LAK on r2SCAN geometries predicts that an O atom (bonded to 2 In and 1 Zn; 3.69 Å from the defect) at interstitial H (charge +1; as a hydroxyl; nearest metals Ga at 2.3 Å, Ga at 2.4 Å, In at 2.6 Å, Ga at 3.0 Å and Ga at 3.0 Å) in melt-quenched amorphous InGaZnO4 (quench rate 3 K/ps) (remark: such values missed their lab check; a learned potential made the glass) has a quadrupole coupling C_Q of ¹⁷O of 5.63 MHz.
transition-state theory on HSE06-D3(BJ)//r2SCAN+rVV10 predicts that the reaction C5HF6O2* + H2 → Hhfac + H* at a full inhibitor layer of hexafluoroacetylacetone (enol) (bound by Hhfac + OH* → C5HO2F6* + H2O; 2.7 per nm²) on amorphous Al2O3 with 7.2×10¹⁴ OH/cm² (1.11 nm² cell, gas at 10 Pa) (remark: r2SCAN+rVV10 missed its lab check on layers' densities and losses; one patch of a glass that a learned potential made; the slab has a lower form) has a log10 of the reverse rate constant in s⁻¹ (250 °C) of 11.9 and a log10 of the reaction probability per collision (250 °C) of -18.8.
harmonic transition-state theory on optB88-vdW//rev-vdW-DF2 gives the bond-breaking step that turns adsorbed CHC into adsorbed C2 plus hydrogen adatom on Al/Ir-terminated IrAl(110) (remark: the same calculation in rev-vdW-DF2 missed its lab check on barriers) a log10 of the forward rate constant in s⁻¹ (200 °C) of 2.7, a log10 of the forward rate constant in s⁻¹ (300 °C) of 4.6, a log10 of the forward rate constant in s⁻¹ (400 °C) of 5.9 and a log10 of the backward rate constant in s⁻¹ (300 °C, per site at unit coverages) of 3.3.
transition-state theory on PBE0-D3(BJ) gives the gas-phase reaction W(NtBu)2(NMe2)2 + H2 → W(NtBu)2H(NMe2) + HNMe2 (remark: not checked against measurements) a log10 of the rate per molecule in s⁻¹ under 100 Pa of the co-reactant (200 °C) of -9.6, a log10 of the rate per molecule in s⁻¹ under 100 Pa of the co-reactant (300 °C) of -7.3 and a log10 of the rate per molecule in s⁻¹ under 100 Pa of the co-reactant (400 °C) of -5.7.
CCSD(T)//ωB97X-D3(BJ) gives the gas-phase dissociation SnMe2(NH2) → SnMe2 + NH2 (remark: not checked against measurements) a bond dissociation energy at 0 K of 2.08 eV.
DD-RSH-CAM predicts that the Cl(i) defect in As2Se3 in C2/m has a distance from the Cl atom to its nearest neighbour, Se (charge +1) of 2.30 Å and a distance from the Cl atom to its nearest neighbour, Se (charge -1) of 2.74 Å.
RPBE//r2SCAN+rVV10 gives the reaction Hf(CF3COO)2* + CF3COOH(g) → Hf(CF3COO)3* + H* (on O) at a top Hf atom (originally bonded to 6 O) on bare monoclinic HfO2(-111) (1.31 nm² cell) (remark: not checked against measurements; a state may be metastable) a reaction energy of the ligand's uptake of -0.60 eV.
RPBE//rev-vdW-DF2 gives atomic boron adsorbed on molybdenum (111) (remark: the same calculation in rev-vdW-DF2 missed its lab check) a formation energy (against BH3(g) and H2(g)) of -1.04 eV.
scalar-relativistic MP2 predicts that a free pair of neutral palladium and bismuth atoms (lowest electronic state found, head-on collision, by centre-of-mass energy) (remark: not checked against measurements) has a distance of closest approach (at 300 eV) of 1.019 Å.
PBEsol on r2SCAN geometries predicts that lithium on a zinc site at a coherent twin boundary (CTB) on (111) in ZnSe in F-43m (a rotation twin, charge -1) (remark: not checked against measurements) has a segregation energy (on the site nearest the fault plane, negative if bound, from the side of the polar fault on which the guest's energy is lower) of -0.004 eV.
scalar-relativistic CCSD(T) gives a free pair of neutral selenium and strontium atoms (lowest electronic state found, head-on collision, by centre-of-mass energy) (remark: not checked against measurements; less sure, as one determinant describes the pair poorly) a distance of closest approach (at 30 eV) of 1.450 Å.
PBE0-D3(BJ)//ωB97X-D3(BJ) gives the gas-phase dissociative electron attachment e⁻ + InMe3(NMe3) → InMe2(NMe3) + CH3⁻ (remark: not checked against measurements) a thermochemical threshold energy at 0 K of 2.81 eV.
r2SCAN+rVV10 predicts that Ta(NMe2)5 adsorbed on hydroxylated monoclinic HfO2(-111), with 2.3 terminal OH and 2.3 bridging OH per nm² (coverage 0.76 per nm², reacted: TaC10H31N5 (with H from the surface, on Hf and O)) (remark: not checked against measurements; other products may be lower) has a reactive adsorption energy from the gas (negative if exothermic) of -2.34 eV.
LAK predicts that LaRhGe2 in Cmcm (r2SCAN structure, axes c < a < b) has a mean Fermi velocity of 6.62 ×10⁵ m/s.
scalar-relativistic ωB97M-V gives a free pair of neutral oxygen and chlorine atoms (lowest electronic state found, relative to the separate atoms) (remark: not checked against measurements) an interaction energy (1.4 Å apart) of -2.309 eV.
PBE0-D3(BJ)//ωB97X-D3(BJ) predicts that the gas-phase dissociative electron attachment e⁻ + MoCpF2 → MoCpF + F⁻ (remark: not checked against measurements; a ground state's spin is unsure) has a thermochemical threshold energy at 0 K of 1.52 eV.
ωB97M-V/SMD//B3LYP-D4 with no outer waters gives aqueous HNCS (singlet, protonated at N; ligand, in any protonation state: thiocyanate) a HOMO energy of -9.593 eV, a LUMO energy (may be a diffuse state) of 0.983 eV, a continuum solvation energy of -6.9 kJ/mol and a dipole moment of 3.22 D.
DFT-r2SCAN gives wurtzite AlN in which Ti replaces 4.17% of the cations and C replaces 4.17% of the anions (stress-free, one quasi-random Al46Ti2C2N46 cell) a static permittivity perpendicular to c (at fixed strain) of 8.13 and a static permittivity along c (at fixed strain) of 10.06.
scalar-relativistic r2SCAN gives an isolated pair of neutral Mo and W atoms (lowest electronic state found, relative to the separate atoms) (remark: not checked against measurements) an interaction energy (0.8 Å apart) of 617.8 eV, an interaction energy (0.9 Å apart) of 363.5 eV and an interaction energy (1 Å apart) of 215.0 eV.
r2SCAN+rVV10 predicts that a single Ru adatom on one layer of pseudomorphic Au on W(110) (remark: the added element's arrangement is assumed) has a distance to the nearest Au atom (at the easiest hop's saddle) of 2.57 Å, a height above the clean surface's outermost atom (at the easiest hop's saddle) of 2.02 Å, a Bader charge (at the easiest hop's saddle) of 0.34 e and a magnitude of its Hirshfeld spin moment (at the easiest hop's saddle) of 2.85 μB.
harmonic transition-state theory on RPBE//rev-vdW-DF2 gives the reaction CO* → C* + O* on Rh(111) precovered with 4.0 C per nm² (1.01 nm² cell) (remark: the layer rearranges into a higher form than its reference, and a lower one may exist) a log10 of the forward rate constant in s⁻¹ (200 °C) of -25.7, a log10 of the forward rate constant in s⁻¹ (300 °C) of -19.2, a log10 of the forward rate constant in s⁻¹ (400 °C) of -14.6, a log10 of the backward rate constant in s⁻¹ (300 °C, per site at unit coverages) of -0.7 and a log10 of the reaction probability per collision from the gas (300 °C, if the layer doesn't block it) of -23.0.
DFT-r2SCAN predicts that a Zn atom (bonded to 4 O; 2.86 Å from the defect) at interstitial H (charge +1; as a hydroxyl; nearest metals Zn at 2.5 Å, Zn at 2.5 Å, Zn at 2.5 Å, Zn at 2.9 Å and Ga at 2.9 Å) in amorphous GaZnO_x (Ga/Zn = 1/2) (remark: such values missed their lab check; a learned potential made the glass) has a quadrupole coupling C_Q of ⁶⁷Zn of 12.3 MHz and a field-gradient asymmetry η of 0.67.
DFT-r2SCAN gives diffusion of interstitial oxygen in Ir in Fm-3m (at the highest saddle for diffusion in three dimensions, O next to 6 Ir) a vibrational energy ħω of O in the fixed host (lower of two modes across the path) of 77 meV and a vibrational energy ħω of O in the fixed host (higher of two modes across the path) of 77 meV.
ωB97M-V//ωB97X-D3(BJ) predicts that the gas-phase dissociative ionization e⁻ + MoO2F → MoOF + O⁺ + 2 e⁻ (remark: not checked against measurements) has a thermochemical threshold energy at 0 K of 19.88 eV.